First-principles data

| formula | space group | case | theory | result |
|---|---|---|---|---|
| beta-tellurium trioxide | - | - | r²SCAN+D3(BJ) | calculated direct gap E_g,dir 2.062 eV |
| intermetallic VIrCo | P6₃/mmc | +1.5% biaxial strain in the (0001) plane | SG4 | V/N 12 Å^3/atom |
| CsCl-type PdLi | Pm-3m | - | DFT-HSE06 | calculated electronic band gap 0.0 eV |
| Hf₂TiN₂ (hafnium titanium nitride) | R3̄m | +1.12% shear strain between [0001] and [1-100] | BEEF-vdW | calculated electronic band gap 0.0 eV |